crystal & symmetry & case & functional & remark & result \\
\hline
Sr4MgZnN4 & Cmmm & - & LDA & doubtful: the gap is so narrow that the bands may be crossed or inverted & calculated direct band gap 0.089 eV \\
Nb3Te4 & P6_3/m & (0001) slab, 7.3 Å thick film & GGA-PBE & - & electron work function 4.41 eV \\
ordered BiScS1.5Te1.5 & Cm & - & optB88-vdW & - & conduction-band effective mass 0.43 m₀ \\
Pt2Mo-type Ni2V & - & (110) slab, 4.1 Å thick film & GGA-PBEsol & - & γ_surf 2.44 J/m² \\